{"compound": "Ir(111), with a quarter layer of O in fcc hollows (2×2)", "system": "S atom (bonded to H and C, and to Ir of the surface) of intact adsorbed MeSH, coverage 0.98 per nm²", "method": "r²SCAN ΔSCF on r²SCAN+rVV10 geometries", "remark": "not checked against measurements", "core-level S 2p3/2 binding-energy shift (relative to S bonded to H and C in gaseous MeSH, after adding the adsorbate-free surface's work function) [eV]": -0.13, "initial-state part of the S 2p3/2 shift (relative to S bonded to H and C in gaseous MeSH, after adding the adsorbate-free surface's work function) [eV]": 2.97, "final-state (screening) part of the S 2p3/2 shift (relative to S bonded to H and C in gaseous MeSH, after adding the adsorbate-free surface's work function) [eV]": -3.10}
{"compound": "am-Al2O3 with a surface F concentration of 7.2 at./nm²", "system": "S atom (bonded to 2 H, and to Al of the surface; donating an H bond to F) of intact adsorbed H2S, surface concentration Γ = 0.90 nm⁻²", "method": "PBEsol ΔSCF on r²SCAN+rVV10 geometries", "remark": "not checked against measurements; one small patch, and a learned potential made the glass; the surface is metastable, as it has a lower form; a bond of the surface opens", "S 2p3/2 XPS peak shift in binding energy, referenced to S with 2 bonded H neighbours in H2S vapour [eV]": 0.83}
{"compound": "hydroxylated bixbyite In2O3(111) surface with 3.4 bridging OH groups per nm²", "system": "S atom (in CH3O3S; bonded to 3 O and C) of the adsorbed product of the step OH* + MeSO3H → O3SMe* + H2O, surface concentration Γ = 0.56 nm⁻²", "method": "HSE06 ΔSCF on r²SCAN+rVV10 geometries", "remark": "not checked against measurements; the product may have lower forms", "S 2p3/2 core-level shift (CLS) referenced to S with 3 O and one C as bonded neighbors in the free methanesulfonic acid molecule [eV]": -1.58}
{"compound": "O-precovered Ru(0001) (0.25 ML, hcp sites, 2×2)", "system": "S atom (bonded to H and C, and to Ru of the surface; donating an H bond to O) of intact adsorbed MeSH, surface concentration Γ = 0.99 nm⁻²", "method": "PBEsol ΔSCF on r²SCAN+rVV10 geometries", "remark": "not checked against measurements", "core-level S 2p3/2 binding-energy shift (relative to S bonded to H and C in gaseous MeSH, after adding the adsorbate-free surface's work function) [eV]": -0.79}